Simulation summary

Rb$_2$NaHgCl$_5$ (Cmc2$_1$)
functional: r²SCAN+rVV10
absolute value of the nuclear quadrupole coupling constant of mercury: 183 MHz
highest Hg NQR frequency: 97.6 MHz

AgAuAl$_2$O$_4$ (P-6m2)
functional: r²SCAN with spin–orbit coupling
remark: The undoped crystal's own electrons and holes change the coefficient by 10 μV/K or more up to 10¹⁸ per cm³ at 600 K and up to 10¹⁹ at 900 K, and the second set's often at heavier doping and lower temperature too. Those values hang on the gap, and on giving electrons and holes the same relaxation time. r2SCAN usually makes a gap too narrow. HSE06 gives these bands a gap of 1.36 eV
intrinsic carrier conc. (T = 300 K): 1.8e+14 cm⁻³

H-terminated diamond(100) covered by Ti$_3$AlC$_2$
functional: DFT-r2SCAN
specific interfacial energy: 0.44 J/m2

Mn$_2$NiSb$_6$ (P-31m)
functional: r²SCAN with spin–orbit coupling
Mn orbital moment for magnetization along the c axis: 0.021 μB
μ$_{orb}$ of Mn (spins ∥ [1 −1 0]): 0.025 μB

A-site-ordered perovskite CaCu$_3$Mn$_4$O$_{12}$, absolute temperature 600 K
functional: r²SCAN+U
50% thermal conductivity accumulation frequency: 83 cm^-1
90% thermal conductivity accumulation frequency: 258 cm^-1

MnNi4Ir (Cmmm), 193Ir Mössbauer spectrum
functional: DFT-r2SCAN
Ir Mössbauer ΔE$_Q$: -1.18 mm/s
V$_{zz}$ at the Ir nucleus: -7.39 ×10²¹ V/m²
asymmetry parameter of the electric field gradient at Ir: 0.48

InIrSe$_3$ (R-3)
functional: r²SCAN+rVV10
V$_{zz}$ at the Ir nucleus: 8.57 ×10²¹ V/m²
asymmetry parameter of the electric field gradient at Ir: 0.00
absolute value of the nuclear quadrupole coupling constant of iridium: 169 MHz
highest Ir NQR frequency: 84.6 MHz

MgCd$_4$Te$_5$ (I-4m2)
functional: r²SCAN with spin–orbit coupling
intrinsic carrier conc. (T = 600 K): 7e+13 cm⁻³

Rb4ThMo4O16 (C2/c), O vacancy, site 8f at 0.18 0.29 0.08
functional: r²SCAN with HSE06 band edges
remark: further charges may be stable
trap depth E$_c$ − E$_t$ (+1/0): 1.13 eV

Ba$_3$Sr$_3$Sb$_2$N$_2$ (P6$_3$/mmc), Mn-on-Sr substitution (MnSr), optimal growth conditions for forming the defect
functional: r²SCAN+rVV10 with HSE06 band edges
remark: further charges may be stable
E$_{form}$ at the VBM (q = +3): 0.77 eV
E$_{form}$ at the VBM (q = +2): 0.56 eV
E$_{form}$ at the VBM (q = +1): 0.69 eV
E$_{form}$ at the VBM (q = 0): 0.90 eV
E$_{form}$ at the VBM (q = -1): 2.35 eV

TiMnRu2 (P4/mmm)
functional: r²SCAN with spin–orbit coupling
Mn orbital moment for magnetization along the c axis: 0.031 μB
Ru orbital moment for magnetization along the c axis: 0.019 μB
μ$_{orb}$ of Mn (spins ∥ a): 0.028 μB
μ$_{orb}$ of Ru (spins ∥ a): 0.020 μB

C$_{16}$H$_{12}$K$_2$O$_6$ (P2$_1$/c), Cl-on-O substitution (ClO), Wyckoff 4e, x = 0.08, y = 0.66, z = 0.32, equilibrated with the competing phases the compound would decompose into
functional: r²SCAN+rVV10 with HSE06 band edges
E$_{form}$ at the VBM (q = +1): 0.37 eV

SrLa$_3$Ti$_4$O$_{12}$ (P1)
functional: r²SCAN+U
net magnetization: 0.00 μB/atom

AgSnO(AsO4) (C2/c), substitutional Al impurity at the Sn site (Al_{Sn}), μ_i fixed by the host's decomposition phases
functional: r²SCAN with HSE06 band edges
remark: further charges may be stable
E$_{form}$ at the VBM (q = 0): 1.14 eV

Y2IrAgC (P4/mmm)
functional: DFT-r2SCAN
V$_{zz}$ at the Ir nucleus: -63.4 ×10²¹ V/m²
asymmetry parameter of the electric field gradient at Ir: 0.00
absolute value of the nuclear quadrupole coupling constant of iridium: 1252 MHz
highest Ir NQR frequency: 626 MHz

MnRhGe (P63/mmc)
functional: r²SCAN with spin–orbit coupling
Mn orbital moment for magnetization along the c axis: 0.016 μB
μ$_{orb}$ of Mn (spins ∥ a): 0.012 μB

YMg$_{11}$Au (C2/m), Mössbauer signal from 197Au nuclei
functional: DFT-r2SCAN
Au Mössbauer ΔE$_Q$: -0.54 mm/s
V$_{zz}$ at the Au nucleus: -4.87 ×10²¹ V/m²
asymmetry parameter of the electric field gradient at Au: 0.53

Au$_2$HfTe$_3$ (C2/m)
functional: HSE06 with spin–orbit coupling
S$_{undoped}$(600 K): -58 uV/K
S$_{undoped}$(900 K): -53 uV/K

La$_2$AgGa$_7$ (P4mm)
functional: DFT-r2SCAN
A^U: 0.55

SrGaAlTe4 (P4/nbm)
functional: HSE06 with spin–orbit coupling
S$_{undoped}$(600 K): -503 uV/K

MgFePt$_2$ (P4/mmm)
functional: r²SCAN with spin–orbit coupling
Fe orbital moment for magnetization along the c axis: 0.067 μB
μ$_{orb}$ of Fe (spins ∥ a): 0.041 μB

LuFePoO$_6$ (P-31c)
functional: r²SCAN with spin–orbit coupling
E$_{MCA}$: 0.015 meV per magnetic atom

NaTiO(AsO$_4$) (P2$_1$/c)
functional: DFT-r2SCAN
e⁻ polaron eff. mass: 3.9 m₀

Hf$_2$MnZn$_6$ (P-3m1)
functional: r²SCAN with spin–orbit coupling
orbital magnetic moment of hafnium with spins along [−0.08 −0.17 1]: -0.012 μB
orbital magnetic moment of manganese with spins along [−0.08 −0.17 1]: 0.004 μB
μ$_{orb}$ of Mn (spins ∥ a): -0.003 μB

Sr6ScAl(BO3)6 (R-3), Gd on Sr's site
functional: r²SCAN with HSE06 band edges
number of unpaired non-4f electrons (q = +1): 0.00
number of unpaired non-4f electrons (q = 0): 1
number of unpaired non-4f electrons (q = -1): 0.00

Ba5AgIn2 (I4/mcm)
functional: DFT-r2SCAN
nearest-neighbour In–In distance: 2.97 Å
shortest Ba–In bond length: 3.63 Å
shortest Ba–Ag bond length: 3.84 Å

Bi$_2$GeTe$_4$(0001) [R-3m] on a Li$_2$O(111) [Fm-3m] substrate
functional: r²SCAN+rVV10 with HSE06 band edges
remark: this method missed its lab check
barrier height for holes going from Bi$_2$GeTe$_4$ to Li$_2$O: 0.39 eV
barrier height for electrons going from Li$_2$O to Bi$_2$GeTe$_4$: -6.17 eV

Ni$_5$Rh$_2$Cu$_2$ (C2/m)
functional: r²SCAN with spin–orbit coupling
orbital magnetic moment of rhodium with spins along [0.65 0 1]: 0.065 μB
orbital magnetic moment of copper with spins along [0.65 0 1]: 0.002 μB
orbital magnetic moment of rhodium with spins along the b axis: 0.061 μB

Sc4TiPd5 (P4/mmm)
functional: DFT-r2SCAN
mean-field critical temperature: 54 K
T$_{CW}$: 54 K
spin wave (SW) bandwidth W$_{SW}$: 47 meV

AlTa$_3$(PO$_4$)$_6$ (R3), absolute temperature 300 K
functional: DFT-r2SCAN
median v$_g$ (heat carriers): 3.0 km/s

cadmium silicon phosphide chalcopyrite, missing Cd atom (VCd)
functional: r²SCAN with HSE06 band edges
number of unpaired electrons in the 0 charge state: 0.00

C$_7$H$_6$N$_4$O$_4$ (P-1)
functional: r²SCAN+rVV10 shifted to the HSE06 gap
coefficient of direct absorption for 589 nm light: 1.4 per μm